DFT (PBEsol) gives Mg4ZnO5 (I4/mmm) a computed smallest valence-to-conduction band gap at the same k-point of 3.606 eV.